Simulation summary

baddeleyite-type hafnium oxide, pair made of the O vacancy and a Ca atom occupying a Hf lattice site, charge +1, spin 1/2, on the O site with 3 Hf at a mean 2.08 Å, about C1 symmetry, nucleus: O with 3 Hf at 2.04 to 2.19 Å, 2.54 Å from the atom with the most spin; HSE (remark: this charge is never the stable one); net p-electron spin within the atom's projector augmented-wave sphere 0.082 electrons
2H-aluminum nitride, pair made of the Al vacancy and a B atom occupying an Al lattice site, charge -1, spin 1, about C1 symmetry, nucleus: N with 3 Al at 1.87 Å, 3.49 Å from the atom with the most spin; HSE; net p-electron spin within the atom's projector augmented-wave sphere 0.487 electrons
alpha-alumina, pair made of the Al vacancy and a Zn atom occupying an Al lattice site, charge -2, spin 1, about C1 symmetry, nucleus: O with 2 Al at 1.85 to 1.90 Å and 1 Zn at 2.12 Å, 3.25 Å from the atom with the most spin; HSE; net p-electron spin within the atom's projector augmented-wave sphere 0.638 electrons